First-principles data

## amorphous InGaZnO4 with a surface OH density of 6.9 nm⁻², surface Ga atom (bonded to 4 O, and to N of the adsorbate; 0.7 Å below the adsorbate-free surface's top heavy atom) beside reacted ZrCp(NMe2)3 (turned into C11H24N3Zr (with H from the slab, on Ga and O)), coverage 0.86 per nm²
HSE06 ΔSCF on r2SCAN+rVV10 geometries results
remark: its lab check passed, but had no case like this; one small patch, and a learned potential made the glass; the surface is metastable, as it has a lower form; other products may be lower
Ga 2p3/2 binding energy shift relative to the substrate peak: 0.46 eV

## clean GaN(10-10), surface Ga atom (bonded to 3 N, and to N of the adsorbate; 0.1 Å below the adsorbate-free surface's top heavy atom) beside intact adsorbed aniline, coverage 1.01 per nm²
HSE06 ΔSCF on r2SCAN+rVV10 geometries results
remark: its lab check passed, but had no case like this
Ga 2p3/2 binding energy shift relative to the substrate peak: 0.36 eV